Relaxed structures from a DFT study of interstitial F at the Ga core of the 90° Shockley partial in GaSb (F-43m)

They can include metastable forms and reference structures, such as a clean host or a free molecule. Learned potentials proposed many of the starting structures, and made any amorphous part.

The defect in the dipole's cell (FGa288Sb288, charge -2, net moment 1 μB), relaxed in r2SCAN:
577
Lattice="21.2393 -21.3152 0.0118 23.7565 21.3152 -0.032 0 0 17.3492" pbc="T T T"
Sb 22.111 -18.204 0.023
Ga 24.58 -17.3 0.023
Sb 16.963 -14.646 0.013
Sb 24.48 -14.644 0.014
Ga 19.469 -13.754 0.017
Ga 26.941 -13.7 0.016
Sb 11.875 -11.108 0.017
Sb 19.437 -11.091 0.015
Sb 26.916 -11.064 0.008
Ga 21.945 -10.205 0.013
Sb 29.427 -7.56 -0.002
Sb 21.981 -7.548 0.017
Ga 16.98 -6.652 0.01
Ga 24.487 -6.652 0.013
Ga 31.918 -6.694 0.011
Ga 9.299 -6.636 0.016
Sb 31.947 -4.057 -0.002
Sb 9.21 -3.967 0.02
Sb 17.109 -3.991 0.01
Sb 24.609 -3.997 0.019
Ga 4.145 -3.108 0.021
Ga 19.662 -3.111 0.017
Ga 27.12 -3.094 0.006
Sb 20.029 -0.465 0.027
Sb 27.459 -0.455 -0.004
Sb 41.384 -0.466 -0.018
Ga 22.545 0.453 0.019
Sb 38.338 3.045 -0.004
Sb 22.867 3.102 0.015
Sb 15.533 3.243 0.025
Ga 33.056 3.87 0.009
Ga 25.398 3.998 0.014
Ga 40.826 4.006 -0.008
Ga 18.014 4.06 0.019
Sb 33.091 6.576 -0.009
Sb 18.074 6.691 0.008
Sb 25.508 6.659 0.007
Ga 28.033 7.536 0.009
Ga 35.617 7.505 -0.016
Ga 20.559 7.572 0.004
Sb 13.127 10.202 -0.017
Sb 20.575 10.219 -0.002
Sb 28.063 10.204 0
Ga 15.621 11.046 0.004
Ga 23.065 11.107 -0.005
Ga 30.581 11.086 0.003
Sb 15.592 13.672 0.017
Sb 23.022 13.761 -0.011
Sb 30.551 13.759 -0.009
Ga 25.513 14.651 -0.011
Sb 25.409 17.307 -0.017
Ga 20.404 18.186 -0.022
Ga 34.448 -3.282 0.083
Sb 3.77 -0.451 0.121
Ga 1.242 0.457 0.059
Ga 8.607 0.492 0.058
Sb 34.93 -0.693 0.426
Ga 14.946 0.688 0.373
Ga 12.681 0.667 1.433
Sb 37.511 -0.632 1.946
Sb 13.24 -3.878 2.03
Ga 13.173 -6.567 2.108
Ga 38.001 -3.226 2.135
Sb 31.057 -0.461 2.134
Sb 11.886 3.16 2.066
Ga 7.022 4.07 2.138
Sb 36.876 6.556 2.149
Ga 9.413 7.613 2.114
Sb 21.65 17.288 2.147
Ga 24.116 18.194 2.148
Sb 18.374 -18.199 2.184
Ga 20.858 -17.294 2.19
Sb 20.742 -14.64 2.183
Sb 28.188 -14.608 2.16
Ga 15.643 -13.806 2.181
Ga 23.232 -13.75 2.18
Sb 15.645 -11.115 2.176
Sb 23.198 -11.095 2.178
Sb 30.625 -11.081 2.152
Ga 33.126 -10.266 2.163
Ga 10.619 -10.174 2.19
Ga 18.166 -10.213 2.187
Ga 25.686 -10.188 2.18
Sb 33.109 -7.646 2.165
Sb 10.632 -7.473 2.181
Sb 18.208 -7.539 2.197
Sb 25.718 -7.54 2.179
Ga 35.597 -6.831 2.216
Ga 20.737 -6.66 2.189
Ga 28.216 -6.653 2.167
Sb 35.585 -4.22 2.249
Sb 5.458 -3.968 2.197
Sb 20.866 -3.998 2.202
Sb 28.32 -4.002 2.171
Ga 23.396 -3.094 2.188
Ga 30.823 -3.119 2.181
Ga 7.963 -3.018 2.228
Ga 15.867 -3.048 2.157
Sb 23.715 -0.446 2.206
Ga 18.913 0.446 2.219
Ga 26.266 0.45 2.179
Ga 42.516 0.464 2.162
Sb 34.278 2.997 2.219
Sb 4.591 3.107 2.174
Sb 19.163 3.101 2.188
Sb 26.643 3.098 2.177
Ga 36.92 3.841 2.15
Ga 29.223 3.948 2.177
Ga 21.66 4.003 2.186
Ga 14.298 4.161 2.154
Sb 29.298 6.629 2.171
Sb 21.77 6.66 2.174
Sb 14.359 6.768 2.179
Ga 31.844 7.487 2.18
Ga 16.858 7.567 2.177
Ga 24.273 7.558 2.174
Sb 16.859 10.194 2.176
Sb 24.308 10.218 2.167
Sb 31.867 10.187 2.166
Ga 19.333 11.098 2.167
Ga 26.813 11.112 2.166
Sb 19.286 13.742 2.16
Sb 26.787 13.777 2.161
Ga 21.761 14.638 2.157
Ga 29.295 14.679 2.165
Sb 23.779 20.853 2.168
Sb 16.42 -0.432 2.259
Ga 5.093 0.466 2.252
Sb 7.693 -0.346 2.392
Ga 33.57 0.412 2.367
Sb 12.699 -0.389 3.931
Ga 12.079 -2.984 4.243
Ga 38.659 0.419 4.21
Sb 16.957 -14.661 4.345
Sb 24.475 -14.65 4.348
Ga 19.464 -13.765 4.348
Ga 26.95 -13.752 4.342
Sb 19.44 -11.103 4.348
Sb 26.906 -11.108 4.342
Ga 14.387 -10.172 4.336
Ga 21.947 -10.213 4.346
Ga 29.387 -10.228 4.329
Sb 21.99 -7.555 4.349
Sb 29.385 -7.599 4.338
Sb 14.408 -7.476 4.316
Ga 31.88 -6.796 4.331
Ga 24.493 -6.648 4.346
Sb 31.896 -4.183 4.336
Sb 39.195 -4.053 4.341
Sb 24.62 -3.996 4.347
Ga 4.108 -3.114 4.349
Ga 27.131 -3.099 4.345
Sb 3.753 -0.453 4.346
Sb 41.236 -0.468 4.263
Ga 1.234 0.457 4.343
Sb 15.446 3.103 4.295
Sb 38.301 3.074 4.311
Sb 8.209 3.235 4.331
Ga 17.936 3.984 4.347
Ga 25.408 4.001 4.344
Ga 40.815 3.99 4.31
Ga 10.671 4.129 4.251
Sb 18.045 6.635 4.342
Sb 25.52 6.667 4.338
Sb 10.658 6.751 4.263
Ga 20.533 7.538 4.341
Ga 35.622 7.491 4.328
Ga 13.133 7.613 4.344
Ga 28.047 7.555 4.331
Sb 13.121 10.23 4.34
Sb 20.56 10.192 4.334
Sb 28.089 10.23 4.329
Ga 23.049 11.093 4.335
Ga 30.613 11.133 4.327
Sb 23.007 13.749 4.328
Sb 30.62 13.826 4.323
Ga 18.044 14.618 4.332
Ga 25.497 14.641 4.325
Sb 25.382 17.298 4.319
Ga 20.397 18.198 4.308
Sb 22.117 -18.203 4.356
Ga 24.589 -17.299 4.355
Sb 11.877 -11.119 4.351
Ga 16.953 -6.614 4.363
Ga 9.384 -6.506 4.356
Sb 17.045 -3.941 4.38
Sb 9.412 -3.791 4.357
Ga 34.352 -3.307 4.396
Ga 19.621 -3.09 4.366
Sb 27.448 -0.453 4.358
Sb 19.973 -0.443 4.448
Ga 15.183 0.431 4.42
Ga 29.992 0.371 4.403
Ga 22.514 0.453 4.392
Sb 30.441 3.031 4.371
Sb 22.875 3.102 4.352
Ga 33.051 3.873 4.411
Sb 33.089 6.575 4.374
Ga 15.625 11.039 4.35
Sb 15.6 13.658 4.366
Sb 33.938 -0.724 4.706
Ga 8.811 0.67 4.672
Ga 11.08 0.659 5.719
Sb 31.362 -0.592 6.448
Sb 11.825 3.148 6.389
Ga 9.424 7.589 6.449
Sb 18.34 -18.21 6.519
Ga 20.832 -17.311 6.518
Sb 20.726 -14.652 6.52
Sb 28.183 -14.602 6.523
Ga 15.688 -13.759 6.515
Ga 23.219 -13.761 6.516
Sb 15.667 -11.084 6.5
Sb 23.186 -11.104 6.518
Sb 30.63 -11.094 6.492
Ga 10.62 -10.182 6.519
Ga 18.186 -10.204 6.515
Ga 25.675 -10.2 6.506
Ga 33.118 -10.236 6.517
Sb 25.705 -7.552 6.516
Sb 33.103 -7.617 6.519
Sb 10.631 -7.482 6.519
Sb 18.227 -7.54 6.512
Ga 35.595 -6.796 6.536
Ga 20.752 -6.66 6.516
Ga 28.201 -6.674 6.512
Ga 13.164 -6.562 6.503
Sb 5.424 -4.009 6.503
Sb 20.882 -4.004 6.516
Sb 28.29 -4.031 6.518
Sb 13.216 -3.868 6.499
Ga 30.775 -3.158 6.485
Ga 7.914 -3.051 6.497
Ga 23.412 -3.1 6.518
Ga 37.944 -3.141 6.496
Sb 23.751 -0.453 6.529
Sb 37.679 -0.482 6.466
Ga 42.443 0.443 6.46
Ga 4.854 0.46 6.546
Ga 26.263 0.459 6.521
Sb 4.587 3.12 6.512
Sb 19.135 3.089 6.521
Sb 26.631 3.107 6.518
Ga 14.312 4.014 6.477
Ga 21.649 3.987 6.515
Ga 29.191 3.987 6.511
Ga 37.014 3.959 6.517
Ga 7.029 4.08 6.518
Sb 21.763 6.649 6.51
Sb 36.939 6.636 6.496
Sb 14.334 6.661 6.491
Sb 29.284 6.657 6.507
Ga 16.826 7.525 6.508
Ga 24.269 7.543 6.507
Ga 31.822 7.528 6.517
Sb 16.848 10.161 6.514
Sb 24.302 10.203 6.501
Sb 31.859 10.213 6.503
Ga 19.323 11.077 6.5
Ga 26.808 11.091 6.498
Sb 19.283 13.724 6.494
Sb 26.772 13.753 6.49
Ga 21.752 14.645 6.492
Ga 29.277 14.645 6.485
Sb 21.644 17.301 6.485
Ga 24.113 18.204 6.485
Sb 23.761 20.863 6.467
Sb 35.557 -4.179 6.555
Ga 15.812 -3.011 6.572
Sb 7.333 -0.431 6.567
Ga 18.686 0.449 6.612
Sb 34.493 3.036 6.562
Ga 35.174 0.438 6.678
Sb 16.086 -0.352 6.766
Sb 11.071 -0.408 8.234
Sb 14.443 -7.524 8.647
Ga 11.703 -3.01 8.564
Ga 30.032 0.398 8.572
Ga 10.683 4.104 8.567
Sb 10.649 6.726 8.617
Sb 22.1 -18.207 8.687
Ga 24.568 -17.301 8.679
Sb 16.959 -14.653 8.689
Sb 24.472 -14.648 8.683
Ga 19.464 -13.758 8.692
Ga 26.933 -13.707 8.67
Sb 11.876 -11.111 8.693
Sb 19.436 -11.093 8.691
Sb 26.906 -11.073 8.678
Ga 14.397 -10.205 8.673
Ga 21.944 -10.207 8.688
Ga 29.4 -10.217 8.663
Sb 29.409 -7.581 8.678
Sb 21.98 -7.549 8.693
Ga 16.982 -6.653 8.685
Ga 24.487 -6.652 8.688
Ga 31.897 -6.727 8.69
Ga 9.298 -6.635 8.686
Sb 31.915 -4.1 8.675
Sb 39.184 -4.062 8.654
Sb 9.206 -3.968 8.679
Sb 17.11 -3.992 8.681
Sb 24.61 -3.997 8.695
Ga 34.396 -3.295 8.743
Ga 4.131 -3.118 8.681
Ga 19.664 -3.111 8.691
Ga 27.121 -3.095 8.687
Sb 3.714 -0.465 8.72
Sb 20.041 -0.466 8.689
Sb 27.464 -0.454 8.674
Sb 41.321 -0.467 8.669
Ga 1.194 0.448 8.689
Ga 38.786 0.369 8.711
Ga 8.594 0.461 8.689
Ga 22.556 0.451 8.688
Sb 38.325 3.032 8.675
Sb 8.262 3.13 8.659
Sb 22.868 3.101 8.687
Sb 30.449 3.054 8.66
Sb 15.527 3.235 8.686
Ga 33.054 3.877 8.692
Ga 25.4 3.996 8.688
Ga 40.811 3.996 8.669
Ga 18.008 4.058 8.686
Sb 33.09 6.58 8.669
Sb 18.07 6.688 8.682
Sb 25.509 6.657 8.68
Ga 28.034 7.535 8.682
Ga 35.62 7.5 8.666
Ga 13.135 7.571 8.654
Ga 20.555 7.569 8.677
Sb 13.123 10.195 8.658
Sb 20.571 10.215 8.672
Sb 28.063 10.202 8.673
Ga 15.616 11.042 8.678
Ga 23.061 11.106 8.667
Ga 30.581 11.083 8.677
Sb 15.585 13.667 8.692
Sb 23.015 13.759 8.659
Sb 30.55 13.755 8.663
Ga 18.039 14.612 8.655
Ga 25.505 14.647 8.658
Sb 25.396 17.302 8.651
Ga 20.387 18.191 8.654
Sb 34.777 -0.712 8.996
Ga 14.967 0.675 9.034
Ga 12.677 0.679 10.029
Sb 13.228 -3.865 10.683
Sb 11.901 3.158 10.692
Sb 28.173 -14.597 10.823
Sb 30.627 -11.1 10.83
Ga 33.123 -10.27 10.839
Sb 33.107 -7.651 10.844
Ga 28.212 -6.656 10.846
Ga 13.17 -6.559 10.776
Ga 15.865 -3.051 10.828
Ga 37.988 -3.138 10.823
Sb 37.393 -0.565 10.756
Sb 31.056 -0.47 10.837
Ga 42.522 0.454 10.825
Sb 4.568 3.107 10.837
Ga 36.936 3.832 10.84
Ga 6.992 4.087 10.774
Ga 14.312 4.157 10.822
Sb 36.879 6.55 10.83
Sb 29.297 6.632 10.847
Sb 21.77 6.658 10.845
Sb 14.357 6.764 10.849
Ga 9.414 7.587 10.786
Ga 24.272 7.555 10.847
Sb 24.303 10.214 10.839
Sb 31.867 10.186 10.842
Ga 19.33 11.099 10.84
Ga 26.808 11.103 10.839
Sb 19.283 13.743 10.83
Sb 26.773 13.765 10.832
Ga 21.759 14.638 10.828
Ga 29.28 14.656 10.835
Sb 21.647 17.287 10.817
Ga 24.112 18.191 10.818
Sb 23.784 20.851 10.828
Sb 18.369 -18.206 10.858
Ga 20.851 -17.299 10.859
Sb 20.741 -14.644 10.856
Ga 15.643 -13.807 10.859
Ga 23.23 -13.752 10.852
Sb 15.646 -11.115 10.851
Sb 23.196 -11.097 10.853
Ga 10.619 -10.175 10.864
Ga 18.168 -10.213 10.863
Ga 25.683 -10.191 10.853
Sb 10.631 -7.472 10.851
Sb 18.209 -7.539 10.872
Sb 25.716 -7.542 10.855
Ga 35.59 -6.815 10.884
Ga 20.738 -6.659 10.865
Sb 35.59 -4.205 10.901
Sb 5.427 -3.997 10.865
Sb 20.868 -3.997 10.877
Sb 28.317 -4.005 10.853
Ga 7.935 -3.082 10.888
Ga 23.398 -3.093 10.866
Ga 30.821 -3.128 10.858
Sb 7.504 -0.426 10.908
Sb 16.459 -0.44 10.905
Sb 23.716 -0.444 10.883
Ga 4.957 0.452 10.864
Ga 18.942 0.45 10.881
Ga 26.269 0.451 10.859
Sb 34.289 2.992 10.89
Sb 19.164 3.104 10.856
Sb 26.643 3.099 10.853
Ga 21.662 4.003 10.858
Ga 29.222 3.952 10.855
Ga 31.845 7.485 10.86
Ga 16.856 7.568 10.852
Sb 16.856 10.195 10.85
Ga 33.569 0.411 11.015
Sb 12.794 -0.42 12.564
Ga 38.787 0.405 12.829
Ga 12.09 -2.995 12.918
Ga 10.701 4.053 12.889
Sb 10.65 6.698 12.939
Sb 22.11 -18.205 13.029
Ga 24.58 -17.299 13.026
Sb 16.966 -14.659 13.02
Sb 24.472 -14.65 13.022
Ga 19.47 -13.762 13.023
Ga 26.945 -13.747 13.014
Sb 11.877 -11.118 13.026
Sb 19.444 -11.1 13.023
Sb 26.906 -11.103 13.017
Ga 14.386 -10.17 13.008
Ga 21.95 -10.211 13.022
Ga 29.391 -10.23 13.001
Sb 21.991 -7.553 13.025
Sb 29.391 -7.599 13.013
Sb 14.407 -7.472 12.985
Ga 31.883 -6.785 13.006
Ga 16.952 -6.613 13.038
Ga 24.494 -6.648 13.024
Ga 9.381 -6.508 13.026
Sb 31.904 -4.17 13.018
Sb 24.622 -3.995 13.026
Sb 39.203 -4.047 12.994
Sb 9.412 -3.787 13.021
Ga 4.102 -3.125 13.024
Ga 19.621 -3.088 13.039
Ga 27.133 -3.096 13.026
Sb 3.738 -0.463 13.026
Sb 27.448 -0.451 13.04
Sb 41.335 -0.465 12.979
Ga 1.228 0.454 13.016
Sb 30.441 3.034 13.046
Sb 15.456 3.103 12.968
Sb 22.874 3.103 13.026
Sb 38.323 3.056 12.998
Sb 8.175 3.32 12.997
Ga 17.945 3.987 13.021
Ga 25.407 4.002 13.02
Ga 40.819 3.993 12.987
Sb 18.049 6.639 13.015
Sb 25.519 6.668 13.012
Ga 20.537 7.538 13.013
Ga 35.623 7.491 13.004
Ga 13.122 7.597 13.014
Ga 28.045 7.556 13.007
Sb 13.115 10.219 13.014
Sb 20.562 10.19 13.004
Sb 28.087 10.231 13.003
Ga 15.618 11.043 13.023
Ga 23.05 11.091 13.008
Ga 30.612 11.132 13.002
Sb 15.597 13.666 13.033
Sb 23.006 13.747 13
Sb 30.615 13.824 12.996
Ga 18.046 14.624 13
Ga 25.495 14.636 12.999
Sb 25.377 17.292 12.992
Ga 20.411 18.196 12.986
Sb 17.045 -3.939 13.052
Ga 34.368 -3.317 13.058
Sb 19.971 -0.44 13.124
Ga 15.263 0.423 13.071
Ga 29.991 0.377 13.093
Ga 22.512 0.454 13.068
Ga 33.058 3.856 13.084
Sb 33.093 6.565 13.052
Ga 8.177 0.716 13.181
Sb 34.09 -0.72 13.342
F 10.013 0.454 13.617
Ga 11.67 0.653 14.671
Sb 31.415 -0.556 15.111
Sb 37.775 -0.473 15.086
Ga 42.536 0.456 15.147
Sb 11.867 3.245 15.099
Ga 9.428 7.579 15.123
Sb 18.354 -18.208 15.197
Ga 20.842 -17.306 15.2
Sb 20.735 -14.648 15.197
Sb 28.176 -14.582 15.205
Ga 15.69 -13.758 15.185
Ga 23.227 -13.757 15.195
Sb 15.667 -11.083 15.172
Sb 23.192 -11.101 15.194
Sb 30.636 -11.099 15.162
Ga 10.619 -10.179 15.193
Ga 18.186 -10.202 15.189
Ga 25.68 -10.196 15.184
Ga 33.121 -10.23 15.191
Sb 33.111 -7.608 15.192
Sb 10.628 -7.478 15.194
Sb 18.226 -7.539 15.187
Sb 25.713 -7.547 15.192
Ga 35.604 -6.785 15.21
Ga 20.751 -6.659 15.191
Ga 28.21 -6.663 15.184
Ga 13.165 -6.571 15.178
Sb 35.58 -4.164 15.226
Sb 5.42 -4.014 15.181
Sb 20.88 -4.002 15.19
Sb 28.31 -4.019 15.194
Sb 13.225 -3.876 15.173
Ga 7.923 -3.087 15.169
Ga 23.409 -3.099 15.193
Ga 30.791 -3.112 15.158
Ga 37.975 -3.138 15.155
Ga 15.82 -3.007 15.247
Sb 23.742 -0.451 15.208
Ga 4.815 0.452 15.247
Ga 26.254 0.461 15.198
Sb 34.509 3.014 15.239
Sb 4.574 3.117 15.19
Sb 19.136 3.092 15.199
Sb 26.63 3.109 15.193
Ga 21.65 3.989 15.19
Ga 29.192 3.99 15.187
Ga 37.024 3.959 15.18
Ga 7.003 4.105 15.218
Ga 14.367 4.056 15.158
Sb 36.941 6.636 15.172
Sb 14.353 6.691 15.166
Sb 21.763 6.651 15.185
Sb 29.283 6.658 15.182
Ga 16.844 7.544 15.181
Ga 24.27 7.544 15.181
Ga 31.822 7.526 15.19
Sb 16.855 10.176 15.186
Sb 24.302 10.204 15.175
Sb 31.858 10.212 15.177
Ga 19.333 11.08 15.171
Ga 26.808 11.091 15.173
Sb 19.294 13.723 15.158
Sb 26.77 13.753 15.166
Ga 21.763 14.643 15.169
Ga 29.276 14.64 15.161
Sb 21.659 17.296 15.159
Ga 24.126 18.203 15.166
Sb 23.83 20.867 15.177
Sb 7.295 -0.466 15.331
Ga 18.689 0.453 15.294
Sb 16.088 -0.347 15.449
Ga 35.285 0.43 15.367
Sb 11.086 -0.453 17.021
Ga 30.027 0.388 17.209
Ga 14.397 -10.207 17.346
Ga 29.41 -10.2 17.331
Sb 14.443 -7.526 17.324
Sb 39.207 -4.083 17.307
Ga 11.727 -3.063 17.257
Ga 38.881 0.404 17.291
Sb 30.45 3.046 17.331
Sb 8.27 3.151 17.335
Ga 10.692 4.124 17.298
Sb 10.654 6.743 17.301
Ga 13.144 7.579 17.333
Ga 18.054 14.594 17.323
